Calculations on (SiO2)0.773(Y2O3)0.153(Ta2O5)0.074 glass with r2SCAN (remark: a learned potential made the glass) yield a formation energy of -3.124 eV/atom. Calculations on amorphous Ge31As27Te28.1Se13.9 with r2SCAN+D3 (remark: a learned potential made the glass) yield a formation energy of 0.0388 eV/atom. Calculations on Si0.65Ta0.29Y0.06O1.93N0.123 glass with r2SCAN (remark: a learned potential made the glass) yield a formation energy of -2.833 eV/atom. Calculations on Mg0.5Si0.5O0.947N0.368 glass with r2SCAN (remark: a learned potential made the glass) yield a formation energy of -2.375 eV/atom. Calculations on Ge6As27Sb12Te55 glass with r2SCAN+D3 (remark: a learned potential made the glass) yield a formation energy of 0.0680 eV/atom. Calculations on non-crystalline Si0.78Ta0.16Al0.06OxNy (N/(N+O) = 0.34) with r2SCAN (remark: a learned potential made the glass) yield a formation energy of -2.188 eV/atom. With r2SCAN+D3, we obtain for As39Sb20Se14.3S26.6 glass (remark: a learned potential made the glass) a formation energy of -0.0434 eV/atom. Calculations on amorphous As31Te56.6Se12.4 with r2SCAN+D3 (remark: a learned potential made the glass) yield a formation energy of 0.0912 eV/atom. Calculations on As41Te39.5Se19.5 glass with r2SCAN+D3 (remark: a learned potential made the glass) yield a formation energy of 0.0707 eV/atom. Calculations on Ge27Si20Te53 glass with r2SCAN+D3 (remark: a learned potential made the glass) yield a formation energy of 0.0602 eV/atom. Calculations on Ge25S75 glass (at.%) with r2SCAN+D3 (remark: a learned potential made the glass) yield a formation energy of -0.189 eV/atom. Calculations on amorphous As27Ge18Ga13Te34.4Se7.6 with r2SCAN+D3 (remark: a learned potential made the glass) yield a formation energy of -0.0458 eV/atom. With r2SCAN, we obtain for (Al2O3)0.439(SiO2)0.561 glass (remark: a learned potential made the glass) a formation energy of -3.021 eV/atom. Calculations on SiO2 glass with r2SCAN (remark: a learned potential made the glass) yield a formation energy of -2.914 eV/atom. With r2SCAN+D3, we obtain for Sb17Te83 glass (remark: a learned potential made the glass) a formation energy of 0.0557 eV/atom. With r2SCAN+D3, we obtain for Ge32Si11Te18.8S38.2 glass (remark: a learned potential made the glass) a formation energy of -0.240 eV/atom.